Computed values

Pd-doped Σ3 (112)[1-10] symmetric tilt grain boundary in bcc Mo, substituting for Mo 1.4 Å from the boundary plane, one solute atom per 0.73 nm²
functional: r²SCAN
remark: this method missed its lab check
energy change on moving the solute from a substitutional site in bulk Mo to the segregation site: -0.52 eV